{"compound": "PrPm2In3Te6", "space_group": "C2/m", "method": "r2SCAN+rVV10", "shortest Pm–Te distance [Å]": 3.16, "shortest Pr–Te distance [Å]": 3.19, "shortest In–Te distance [Å]": 3.36}
{"compound": "Ag4Zn2F9", "space_group": "C2/c", "method": "r²SCAN", "shortest Zn–F distance [Å]": 1.96, "shortest Ag–F distance [Å]": 2.23}
{"compound": "Ta6MnRu", "space_group": "I4/mmm", "method": "r²SCAN", "shortest Ta–Mn distance [Å]": 2.72, "shortest Ta–Ru distance [Å]": 2.72, "nearest-neighbour spacing d(Ta–Ta) [Å]": 2.83}
{"compound": "SrNiSi", "space_group": "P2_13", "method": "r²SCAN", "shortest Ni–Si distance [Å]": 2.26, "shortest Sr–Ni distance [Å]": 2.91}
{"compound": "NaCuPaSe4", "space_group": "P2_1/m", "method": "r²SCAN", "shortest Cu–Se distance [Å]": 2.35, "shortest Pa–Se distance [Å]": 2.74, "shortest Na–Se distance [Å]": 2.97}
{"compound": "YAl6", "space_group": "P4/nbm", "method": "r²SCAN", "nearest-neighbour spacing d(Al–Al) [Å]": 2.51, "shortest Y–Al distance [Å]": 3.15}
{"compound": "Sr3Ga2Si2", "space_group": "Immm", "method": "r²SCAN", "nearest-neighbour spacing d(Ga–Ga) [Å]": 2.45, "shortest Ga–Si distance [Å]": 2.49, "shortest Sr–Ga distance [Å]": 3.28}
{"compound": "SrGaSbO", "space_group": "P6_3mc", "method": "r²SCAN", "shortest Ga–O distance [Å]": 1.86, "shortest Sr–O distance [Å]": 2.51, "shortest Ga–Sb distance [Å]": 2.65}